Simulation summary

With r2SCAN+rVV10, we obtain for a C atom (in C2H5; bonded to 3 H and C) of reacted ZnEt2 (split into C2H5Zn (on Ga and O) and C2H5 (on Ga)) on bare (010) β-Ga2O3 (coverage 0.73 per nm²) (remark: the surface is metastable, as it has a lower form; other products may be lower) a shortest C–H bond of 1.09 Å, a max. C-H bond distance of 1.11 Å, a C–C bond length of 1.54 Å and a z − z(top heavy atom of the adsorbate-free surface) of 2.0 Å.